DFT results

According to r2SCAN with HSE06's shift, amorphous 83SiO₂–17MgO (mol%) (remark: a learned potential made the glass) has a theoretical Tauc gap of 6.74 eV and a refractive index at 633 nm of 1.502. At the r2SCAN with HSE06's shift level, amorphous 37.9La₂O₃–62.1HfO₂ (mol%) (remark: a learned potential made the glass) shows a theoretical Tauc gap of 5.36 eV and a refractive index at 633 nm of 2.066. At the r2SCAN with HSE06's shift level, amorphous Ga₁₀Sn₈Te₅₀S₃₂ (remark: a learned potential made the glass; this method failed a lab check: Tauc gap, between like materials) shows a theoretical Tauc gap of 0.495 eV. According to r2SCAN with HSE06's shift, amorphous Hf70La16Al14 oxide (remark: a learned potential made the glass) has a theoretical Tauc gap of 5.63 eV and a refractive index at 633 nm of 2.029. According to r2SCAN with HSE06's shift, amorphous Sb41As27Te32 (remark: a learned potential made the glass; this method failed a lab check: Tauc gap, between like materials) has a theoretical Tauc gap of 0.396 eV. According to r2SCAN with HSE06's shift, amorphous As39Ge17Sb11Se33 (remark: a learned potential made the glass; this method failed a lab check: Tauc gap, between like materials) has a theoretical Tauc gap of 0.974 eV. At the r2SCAN with HSE06's shift level, amorphous Si85Mg15 oxide (remark: a learned potential made the glass) shows a theoretical Tauc gap of 6.90 eV and a refractive index at 633 nm of 1.486. At the r2SCAN with HSE06's shift level, amorphous 65.2TiO₂–27.8HfO₂–7Nb₂O₅ (mol%) (remark: a learned potential made the glass) shows a theoretical Tauc gap of 4.14 eV and a refractive index at 633 nm of 2.286.